DFT results

cleavage of the Si–O bond by aqueous H2PO4⁻ in the Si(OSiH3)(OH)2-OSiH3 cluster model of SiO2, 3 additional explicit H₂O, etchant at 1 mol L⁻¹, associative reaction path / r2SCAN-D4/SMD//B3LYP-D4 (remark: this method missed its lab check) / Gibbs energy of the reactant complex relative to the separated reactants (25 °C): 4.7 kJ/mol / Gibbs energy of the first transition state relative to the separated reactants (Si-O forms, 25 °C): 42.4 kJ/mol / Gibbs energy of the intermediate relative to the separated reactants (adduct, 25 °C): 31.6 kJ/mol / Gibbs energy of the second transition state relative to the separated reactants (Si-O breaks and H transfer, 25 °C): 46.3 kJ/mol / Gibbs energy of the product complex relative to the separated reactants (25 °C): 4.6 kJ/mol
Ga-O bond-breaking reaction in wet etching of Ga silicate (cluster model [Ga(OH)3-OSi(OH)3]⁻) by aqueous HCl, 3 additional explicit water molecules, 1 M preassociated etchant, incoming ligand binds to the metal first / LC-ωPBE-D3(BJ)/SMD//B3LYP-D4 (remark: this method missed its lab check; includes the metal's uptake of water; the metal may hold too few waters; forms with a further bridge, which can be much lower, were left out) / Gibbs energy of the reactant complex relative to the separated reactants (25 °C): -33.3 kJ/mol / Gibbs energy of the intermediate relative to the separated reactants (with the bond whole and a new group other than water on the metal, 25 °C): -46.1 kJ/mol / Gibbs energy of the second transition state relative to the separated reactants (Ga-O breaks and H transfer, 25 °C): -0.7 kJ/mol / Gibbs energy of the product complex relative to the separated reactants (25 °C): -33.2 kJ/mol
acid hydrolysis of the Ge–Te bond in the GeTe cluster model GeH2(OH)-TeGeH3 by aqueous H3O⁺, extra explicit H2O: 3, etchant: 1 mol/L, pathway: direct, no adduct / PBE0-D3(BJ)/SMD//B3LYP-D4 (remark: this method missed its lab check; probably too high, as the hydronium must stay beside the bond) / Gibbs energy of the reactant complex relative to the separated reactants (25 °C): 14.4 kJ/mol / Gibbs energy of the first transition state relative to the separated reactants (3 H transfers, 25 °C): 93.1 kJ/mol / Gibbs energy of the intermediate relative to the separated reactants (with the bond whole, 25 °C): 90.3 kJ/mol / Gibbs energy of the second transition state relative to the separated reactants (Ge-O forms and Ge-Te breaks, 25 °C): 101.3 kJ/mol / Gibbs energy of the product complex relative to the separated reactants (25 °C): 58.1 kJ/mol
the aqueous cleavage of the B-O bond of B(OH)2-OSi(OH)3 (a cluster model of borosilicate glass) by NH3, 3 further explicit waters, etchant at 1 mol/L, associative path / r2SCAN-D4/SMD//B3LYP-D4 (remark: this method missed its lab check) / Gibbs energy of the reactant complex relative to the separated reactants (25 °C): 10.2 kJ/mol / Gibbs energy of the first transition state relative to the separated reactants (B-N forms, 25 °C): 37.2 kJ/mol / Gibbs energy of the first intermediate relative to the separated reactants (adduct, 25 °C): 1.6 kJ/mol / Gibbs energy of the second transition state relative to the separated reactants (3 H transfers, 25 °C): 70.5 kJ/mol / Gibbs energy of the second intermediate relative to the separated reactants (adduct, 25 °C): 74.4 kJ/mol / Gibbs energy of the third transition state relative to the separated reactants (B-O breaks, 25 °C): 88.4 kJ/mol
the aqueous cleavage of the Si-H bond of Si(BH3⁻)(SiH3)(OH)-H (a cluster model of silicon with boron) by water, 3 further explicit waters, in pure water, direct path with no adduct / r2SCAN-D4/SMD//B3LYP-D4 (remark: this method missed its lab check) / Gibbs energy of the reactant complex relative to the separated reactants (25 °C): 13.5 kJ/mol / Gibbs energy of the transition state relative to the separated reactants (Si-O forms, Si-H breaks and 3 H transfers, 25 °C): 126.0 kJ/mol / Gibbs energy of the product complex relative to the separated reactants (25 °C): -64.3 kJ/mol
aqueous cleavage of the Hf-O bond of Hf(OH)3-OAl(OH)2(H2O) (a cluster model of doped or mixed HfO2) by water, hydrolysis in pure water, 3 additional explicit water molecules / ωB97M-V/SMD//B3LYP-D4 (remark: this method missed its lab check; includes the metal's uptake of water; the metal may hold too few waters; forms with a further bridge, which can be much lower, were left out) / Gibbs energy of the reactant complex relative to the separated reactants (25 °C): -83.6 kJ/mol / Gibbs energy of the transition state relative to the separated reactants (Hf-O breaks, 25 °C): -19.2 kJ/mol / Gibbs energy of the product complex relative to the separated reactants (25 °C): -73.7 kJ/mol
reaction of the SiGe model cluster SiH2(GeH3)-GeH3 with HF2⁻ and NH4⁺ in water that breaks the Si–Ge bond, associative reaction path, 1 M etchant as a preformed complex, 3 added explicit waters / ωB97M-V/C-PCM//B3LYP-D4 (remark: this method missed its lab check) / Gibbs energy of the reactant complex relative to the separated reactants (25 °C): 49.6 kJ/mol / Gibbs energy of the first transition state relative to the separated reactants (Si-F forms and 2 H transfers, 25 °C): 84.0 kJ/mol / Gibbs energy of the first intermediate relative to the separated reactants (adduct, 25 °C): 65.0 kJ/mol / Gibbs energy of the second intermediate relative to the separated reactants (with the bond broken and a new group on the center, 25 °C): 93.0 kJ/mol / Gibbs energy of the third intermediate relative to the separated reactants (with the bond broken and a new group on the center, 25 °C): 85.9 kJ/mol / Gibbs energy of the product complex relative to the separated reactants (25 °C): -40.6 kJ/mol
acid hydrolysis of the Hf–O bond in the HfO2 cluster model Hf(OH)3-OHf(OH)3 by aqueous H3O⁺, 1 further explicit water, etchant at 1 mol/L, hydrolysis / PBE0-D3(BJ)/SMD//B3LYP-D4 (remark: this method missed its lab check; includes the metal's uptake of water; the metal may hold too few waters; with so few waters the separated reactants lie too high, so the etchant seems too reactive; forms with a further bridge, which can be much lower, were left out) / Gibbs energy of the reactant complex relative to the separated reactants (25 °C): -71.7 kJ/mol / Gibbs energy of the transition state relative to the separated reactants (Hf-O breaks, 25 °C): -18.0 kJ/mol / Gibbs energy of the product complex relative to the separated reactants (25 °C): -25.7 kJ/mol